First-principles data

compound & space group & case & theory & result \\
\hline
SnGeSi14 & P-42m & - & PET-OMat-S (machine-learned potential) & lowest zone-center optical phonon frequency (negative if imaginary) 87.07 cm⁻¹ \\
orthorhombic ordered Mg0.2Cd0.8Te & Imm2, #44 & +3.6% biaxial strain parallel to (010) & MACE-MPA-0 (machine-learned potential) & V/N 38.0 Å³/atom \\
GaAl5Sb6 & Cm & - & PBEsol & V/N 29.2 Å³/atom \\
cubic LiPdZn2 intermetallic & Fm-3m, #225 & pressurized to 5 GPa & r²SCAN & second-order elastic constant C44 79.43 GPa; Voigt-Reuss-Hill Poisson ratio ν_VRH 0.384 \\